DFT results

DFT (r2SCAN) predicts that an interstitial O2 molecule in 1:1:2 amorphous In-Ga-Zn oxide (ratio In:Ga:Zn) (site: beside a void, form at q = 0: triplet O2, metal bonds: none on either O) (remark: a learned potential made the glass; not checked against measurements, and a related check on crystals missed; one site in one model) has a U_eff of -0.05 eV. TASK predicts that a-Al2O3/a-InGa3Zn2O8 interface with a nearby oxygen vacancy (5.0 Å from interface 1 in a-InGa3Zn2O8, coordinated by 2 Ga and 2 Zn) (remark: one site in one model; includes a wider rearrangement of the stack; not converged with the cell's size; a lower structure may be missing; the same calculation in HSE06 missed its lab check) has a U_eff = E(q+1) + E(q−1) − 2E(q) at q = +1 of -0.61 eV. DFT (r2SCAN) predicts that an O vacancy near the SiO2/4H-SiC(11-20) interface (site in the amorphous SiO2 film, 3.9 Å off interface 1, CN = 2 (Si)) (remark: one site in one model; not converged with the cell's size; the same calculation in HSE06 missed its lab check) has a U_eff = E(q+1) + E(q−1) − 2E(q) at q = +1 of -1.93 eV. HISS predicts that interstitial H near the interface of Si4O5N2 on Si(001) (5.5 Å into the Si from interface 1, bonded to 2 Si at charge +1, bonded to 1 Si at charge -1) (remark: one site in one model; its depth differs with its charge; the same calculation in HSE06 missed its lab check) has a U_eff = E(q+1) + E(q−1) − 2E(q) at q = 0 of -0.07 eV. DD-PBE0 predicts that O_i in amorphous InGaZnO4 with a low mass density of 4.75 g/cm³ (site with a peroxo group for q = 0, binding Ga (1.91 Å) and In (2.21 Å) through one O, Zn (2.06 Å) and In (2.22 Å) through the other) (remark: a learned potential made the glass; not checked against measurements, and a related check on crystals missed; a single hole may be bound too weakly; one site in one model; a lower form of another sort isn't counted) has a U_eff of -0.55 eV. DD-PBE0 predicts that interstitial O in non-crystalline In-Zn oxide of metal ratio In:Zn = 1:3 (at a site where it rests at charge 0 as a peroxide ion, with O bonded to Zn at 2.06 Å, Zn at 2.06 Å, In at 2.40 Å, and O bonded to Zn at 1.96 Å, Zn at 2.16 Å, Zn at 2.24 Å) (remark: a learned potential made the glass; not checked against measurements, and a related check on crystals missed; a single hole may be bound too weakly; one site in one model; includes a lasting rearrangement of the glass; a lower form of another sort isn't counted) has a U_eff of -2.02 eV. DFT (r2SCAN) gives N occupying the oxygen site in amorphous 2:3:1 In-Ga-Zn oxide (at the oxygen site bound to gallium at 1.81 and 1.87 Å and to indium at 2.25 Å before defect formation) (remark: a learned potential made the glass; not checked against measurements, and a related check on crystals missed; a single hole may be bound too weakly; one site in one model) a U_eff of -0.23 eV. hybrid DFT (HSE06) gives a •Si≡O_3 centre near the Si(001)/SiO2 interface (model 3) (depth in a-SiO2 = 3.6 Å, relative to interface 2) (remark: one site in one model; this method missed its lab check) a U_eff = E(q+1) + E(q−1) − 2E(q) at q = 0 of 1.78 eV. hybrid DFT (HSE06) predicts that N_O in amorphous In-Ga oxide (In:Ga = 2:1) (O site with Ga–O bonds of 1.85 and 2.23 Å and In–O bonds of 2.17 and 2.18 Å before substitution) (remark: a learned potential made the glass; not checked against measurements, and a related check on crystals missed; a single hole may be bound too weakly; one site in one model) has a U_eff of -0.30 eV. HISS predicts that H interstitial near the amorphous HfO2/amorphous SiO2 interface (d = 0.4 Å from interface 2 into a-SiO2, bonding: 1 O (q = +1), 1 Si (q = -1)) (remark: one site in one model; the H stays a proton, with its electrons on the stack's own atoms; not converged with the cell's size; its depth differs with its charge; the same calculation in HSE06 missed its lab check) has a U_eff = E(q+1) + E(q−1) − 2E(q) at q = 0 of -3.01 eV. DFT (r2SCAN) gives the +2 charge state of the peroxide created when holes self-trap in amorphous 1:3:6 In-Ga-Zn oxide (at most a few Å from an O site at E_VBM, starting coordination 4 × Zn (r = 1.96, 1.96, 2.02, 2.04 Å)) (remark: a learned potential made the glass; not checked against measurements, and a related check on crystals missed; a single hole may be bound too weakly; one site in one model; a lower form of another sort isn't counted; the holes would rather be in the valence band) a U_eff of -0.47 eV. hybrid DFT (HSE06) gives N occupying the oxygen site in amorphous 1:2:1 In-Ga-Zn oxide (at the oxygen site bound to gallium at 1.84 and 1.87 Å and to zinc at 2.33 Å before defect formation) (remark: a learned potential made the glass; not checked against measurements, and a related check on crystals missed; a single hole may be bound too weakly; one site in one model) a U_eff of 0.47 eV. HSE06 (relaxed in HSE06) gives interstitial O in non-crystalline In-Ga oxide of metal ratio In:Ga = 1:2 (at a site where it relaxes in charge state 0 to a peroxide ion, with O–Ga bonds of 1.91 and 1.94 Å on one O and 1.99 and 2.03 Å on the other) (remark: a learned potential made the glass; not checked against measurements, and a related check on crystals missed; one site in one model) a U_eff of -0.88 eV. HISS gives N occupying the oxygen site in amorphous 5:1:3 In-Ga-Zn oxide (O site, original bond lengths Zn–O 1.99 Å, In–O 2.08 Å, Zn–O 2.12 Å, In–O 2.19 Å) (remark: a learned potential made the glass; not checked against measurements, and a related check on crystals missed; a single hole may be bound too weakly; one site in one model; may include the glass's own relaxation) a U_eff of 0.06 eV. DFT (r2SCAN) gives an interstitial O2 molecule in 4:1:1 amorphous In-Ga-Zn oxide (ratio In:Ga:Zn) (site: beside a void, form at q = 0: triplet O2, metal bonds: none on either O) (remark: a learned potential made the glass; not checked against measurements, and a related check on crystals missed; one site in one model) a U_eff of -0.17 eV. HISS gives an O dangling bond backed by one Hf near the amorphous HfO2/monolayer MoS2 interface (depth in a-HfO2 = 2.0 Å, relative to interface 1) (remark: one site in one model; the same calculation in HSE06 missed its lab check) a U_eff = E(q+1) + E(q−1) − 2E(q) at q = 0 of -0.04 eV. DD-PBE0 gives interstitial O in amorphous Ga-Zn oxide (Ga:Zn = 1:1) (at a site where it rests at charge 0 as a peroxide ion, with O bonded to Ga at 1.88 Å, Zn at 1.99 Å, and O bonded to Zn at 1.98 Å, Zn at 1.98 Å) (remark: a learned potential made the glass; not checked against measurements, and a related check on crystals missed; a single hole may be bound too weakly; one site in one model) a U_eff of -0.69 eV. HISS predicts that self-trapped holes (a peroxide at charge +2) in amorphous In2O3 (on atoms within a few Å of an O site at the top of the valence band, originally bonded to In at 2.06 Å, In at 2.15 Å, In at 2.17 Å) (remark: a learned potential made the glass; not checked against measurements, and a related check on crystals missed; a single hole may be bound too weakly; one site in one model) has a U_eff of -0.63 eV. HSE06 (relaxed in HSE06) gives N on O's site in amorphous In-Ga oxide (In:Ga = 3:1) (at an O site originally bonded to Ga at 1.95 Å, In at 2.14 Å, In at 2.26 Å, In at 2.45 Å) (remark: a learned potential made the glass; not checked against measurements, and a related check on crystals missed; one site in one model) a U_eff of -0.27 eV. TASK gives interstitial H near the interface of amorphous HfO2 on monolayer WSe2 (0.4 Å into the monolayer WSe2 from interface 1, bonded to 1 O at charge +1, bonded to 1 Hf at charge -1) (remark: one site in one model; its depth differs with its charge; the same calculation in HSE06 missed its lab check) a U_eff = E(q+1) + E(q−1) − 2E(q) at q = 0 of -3.04 eV. HSE06 (relaxed in HSE06) gives interstitial O in non-crystalline In-Zn oxide of metal ratio In:Zn = 2:1 (at a site where it rests at charge 0 as a peroxide ion, with O bonded to In at 2.21 Å, In at 2.27 Å, In at 2.27 Å, and O bonded to In at 2.09 Å, In at 2.36 Å, In at 2.64 Å) (remark: a learned potential made the glass; not checked against measurements, and a related check on crystals missed; one site in one model) a U_eff of -0.75 eV. DFT (r2SCAN) gives an O vacancy near the interface of HfO2/SiO2 on the Si(001) substrate (in amorphous SiO2, 2.2 Å from interface 1 with the upper Si(001) face, site coordinated by 2 Si) (remark: one site in one model; not converged with the cell's size; the same calculation in HSE06 missed its lab check) a U_eff = E(q+1) + E(q−1) − 2E(q) at q = +1 of 0.11 eV. TASK predicts that a Si vacancy near the interface of HfO2/SiO2 on Si0.75Ge0.25(001) strained to Si (1.7 Å into the Si0.75Ge0.25 from interface 1, the upper (001) face of Si0.75Ge0.25 against SiO2, at a site bonded to 1 Ge + 3 Si) (remark: one site in one model; a nearby site is lower; a lower state of another sort isn't counted; includes a wider rearrangement of the stack; the same calculation in HSE06 missed its lab check) has a U_eff = E(q+1) + E(q−1) − 2E(q) at q = 0 of 0.57 eV. hybrid DFT (HSE06) gives interstitial H near the Si3N4/Si(001) interface (depth 1.6 Å in Si (interface 2), bonded to 2 Si in charge state +1 and to 1 Si in charge state -1) (remark: one site in one model; this method missed its lab check) a U_eff = E(q+1) + E(q−1) − 2E(q) at q = 0 of -0.29 eV.